First-principles data

monoclinic Al3N2P (space group Cm), neutral P vacancy (V_{P}) (site 2 of 2), 36-atom cell
functional: r²SCAN
average outward displacement of the defect's nearest neighbors: -0.222 angstrom
largest displacement magnitude among host-lattice atoms: 0.357 angstrom

monoclinic Al4GaInAs6 (space group Cm), neutral As vacancy (V_{As}) (site 2 of 6), 36-atom cell
functional: r²SCAN
average outward displacement of the defect's nearest neighbors: -0.239 angstrom
largest displacement magnitude among host-lattice atoms: 0.955 angstrom

tetragonal Cs4Cl3Br (space group I4/mmm), neutral Cl antisite on the Br site (Cl_{Br}), 32-atom cell
functional: GGA-PBEsol
average outward displacement of the defect's nearest neighbors: -0.062 angstrom
largest displacement magnitude among host-lattice atoms: 0.069 angstrom

orthorhombic CuCoCa2N2 (space group Pmmm), neutral Cu antisite on the Ca site (Cu_{Ca}), 24-atom cell
functional: r²SCAN
average outward displacement of the defect's nearest neighbors: 0.032 angstrom
largest displacement magnitude among host-lattice atoms: 0.095 angstrom

tetragonal Ga2Pd9Ta (space group P4/mmm), neutral Ga antisite on the Ta site (Ga_{Ta}), 48-atom cell
functional: r²SCAN
average outward displacement of the defect's nearest neighbors: -0.006 angstrom
largest displacement magnitude among host-lattice atoms: 0.239 angstrom

rhombohedral MgSe2 (space group R-3m), neutral Se antisite on the Mg site (Se_{Mg}), 24-atom cell
functional: r²SCAN
remark: doubtful: the cell's symmetry or starting geometry may have kept it from a lower structure
average outward displacement of the defect's nearest neighbors: 0.087 angstrom
largest displacement magnitude among host-lattice atoms: 0.091 angstrom

ZnHfN2 (space group I-42d), neutral Hf-on-Zn antisite, 32-atom cell
functional: r²SCAN
average outward displacement of the defect's nearest neighbors: 0.021 angstrom
largest displacement magnitude among host-lattice atoms: 0.067 angstrom

Sr14CaMg (space group P4/mmm), neutral Ca-on-Sr antisite (site 3 of 5), 32-atom cell
functional: r²SCAN
average outward displacement of the defect's nearest neighbors: -0.042 angstrom
largest displacement magnitude among host-lattice atoms: 0.056 angstrom